Simulation summary

compound & symmetry & case & method & result \\
\hline
Ca1 Cu2 O4 & I4_1/a & Zn_{Cu}, 1 in 8 & r2SCAN meta-GGA & lattice constant a 5.728 Å; lattice constant c 9.466 Å; mean distance from the doped site to its 4 nearest neighbours 1.917 Å; change in volume per atom 0.809 % \\
Cr1 Pt7 & Fm-3m & Fe_{Pt} (next to 12 Pt), 14.3% Fe & HSE12 & density of states within about 0.4 eV of the Fermi level 0.418 states/eV per atom; spin polarisation near the Fermi level 30.32 %; net spin moment of the cell 9.958 μB; largest spin moment on one atom 3.877 μB \\